Computed values

Formula & System & Method & Remark & Static permittivity perpendicular to c (at fixed strain) & Static permittivity along c (at fixed strain) \\
\hline
B-doped wurtzite Al$_{0.67}$Sc$_{0.33}$N with B on 8.33% of cation sites & (0001) film, equibiaxial strain -3%, one SQS realization, cell contents Al$_{28}$Sc$_{16}$B$_4$N$_{48}$ & LDA & not checked against measurements & 10.86 & 15.04 \\
Ga-doped wurtzite Al$_{0.67}$Sc$_{0.33}$N with Ga on 16.7% of cation sites & (0001) film, equibiaxial strain +1%, one SQS realization, cell contents Al$_{24}$Sc$_{16}$Ga$_8$N$_{48}$ & GGA-PBEsol & not checked against measurements & 10.46 & 14.95 \\